Simulation summary

We ran ωB97M-V//r2SCAN+rVV10 on trimethylgallium adsorbed on a full inhibitor layer of aniline (bound by aniline + OH* → C6H6N* + H2O; 4.2 per nm²), less one molecule per cell, on amorphous HfO2 with 6.7 OH per nm² (1.19 nm² cell) (remark: not checked against measurements; one patch of a glass that a learned potential made) and found that its molecular ΔE_ads (negative for binding) is -0.77 eV.

We ran rev-vdW-DF2//r2SCAN+rVV10 on the reaction MoOCl4 → MoOCl3* + Cl* on Ru(10-10) (clean surface) (supercell area of 0.92 nm²) (remark: r2SCAN+rVV10 missed its lab check on barriers; its electronic state is in doubt; other bonds change too; r2SCAN+rVV10's magnetism here may be an artefact) and found that its transition-state energy relative to the separated reactants is -5.68 eV.

We ran r2SCAN+rVV10 on the reaction O-H* + Cu(dmap)2 → O-Cu(dmap)* + Hdmap (Cu(dmap)2 = bis(1-dimethylamino-2-propoxo)copper) on model SiOCH: methylated a-SiO2, 2.8 Si-CH3 nm⁻², 1.4 OH nm⁻² (supercell area of 1.45 nm²) (remark: one patch of a glass that a learned potential made; the slab may have a lower form) and found that its q_Bader of the reacting H atom at the transition state is 0.63 e, its q_Bader of the reacting Cu atom at the transition state is 1.10 e and its q_Bader of the reacting N atom at the transition state is -1.03 e.

When the reaction Ru(C6H6)(chd) → C12H13Ru* + H* (by C-H scission; Ru(C6H6)(chd) = (benzene)(1,3-cyclohexadiene)ruthenium) on TiN(111) covered by a complete O layer continuing the N sublattice, with H on one third of the O atoms (supercell area of 0.93 nm²) is calculated with rev-vdW-DF2//r2SCAN+rVV10 (remark: not checked against measurements; other bonds change too), the energy of the adsorbed products relative to the separated reactants is 1.07 eV.